Computed values

* Si–C scission (cluster: SiF$_3$-CH$_3$, model for: low-k OSG, etchant: aq. OH⁻), associative pathway, 2 additional explicit waters, etchant concentration 1 mol/L: PBE0-D3(BJ)/SMD//B3LYP-D4 (remark: this method missed its lab check; the change with temperature is unreliable) log10 of the Eyring rate per bond in s⁻¹ (80 °C, 1 mol/L of etchant) -7.8
* amorphous InGaZnO_x (In/Ga/Zn molar ratio 1/1/2), O atom (bonded to 2 Ga and 2 Zn; 3.91 Å from the defect) at an O vacancy holding one H (charge -1; as H on metal; the missing O was bonded to 2 Ga and 1 Zn; nearest metals In at 1.8 Å, Zn at 2.1 Å, Ga at 2.7 Å, In at 3.0 Å and Ga at 3.1 Å): LAK on r²SCAN geometries (remark: such values missed their lab check; a learned potential made the glass; it may ionize in a larger cell; metals trap two of the electrons, and in HSE06 such forms are almost never as stable as charge +1) quadrupole coupling C_Q of ¹⁷O -1.44 MHz
* Ruddlesden-Popper Ca2TiO4, (001) film at +2% biaxial strain, space group P42/ncm, the ideal Ruddlesden-Popper cell's axes a ≤ b: PBEsol (remark: the same calculation in PBEsol on the r2SCAN+rVV10 structure missed its lab check) optical permittivity along a 5.12, optical permittivity along b 5.12, optical permittivity along c 4.78
* gaseous LaH(NHMe)2, name: hydridobis(methylamido)lanthanum: ωB97M-V//ωB97X-D3(BJ) (remark: not checked against measurements) vertical ionization energy 8.09 eV, adiabatic ionization energy (the cation is rearranged) 6.02 eV, vertical electron affinity 0.08 eV, adiabatic electron affinity 0.25 eV, anion vertical detachment energy 0.36 eV
* wz-GaN with a cation-site Y concentration of 41.7%, 0 GPa, Ga$_{28}$Y$_{20}$N$_{48}$ quasirandom supercell, single configuration, one polar domain: r²SCAN (remark: not checked against measurements) elastic constant C11 211 GPa, elastic constant C12 117 GPa, elastic constant C13 114 GPa, elastic constant C33 184 GPa, elastic constant C44 58 GPa
* α-AlF$_3$(01-12), 5c site, reaction Al* + NH3(g) → Al(NH3)* at a top Al atom (originally bonded to 5 F), 1.92 nm² surface cell: ωB97M-V//r²SCAN+rVV10 (remark: not checked against measurements) reaction energy of the ligand's uptake -2.42 eV
* Ni2Al3 in P-3m1, H trapped at a vacancy of Ni, H next to 2 Al: r²SCAN Bader charge of H -0.88 e, Bader volume of H 9.1 Å³
* (O$_2$)_i in amorphous In–Ga–Zn–O (In:Ga:Zn = 3:1:2), site bordering a void, molecular O$_2$ with S = 1 for q = 0, O–Zn bond length 2.45 Å, other O without metal bonds: HSE06 (relaxed in HSE06) (remark: a learned potential made the glass; not checked against measurements, and a related check on crystals missed; one site in one model; includes a lasting rearrangement of the glass) effective correlation energy U -0.04 eV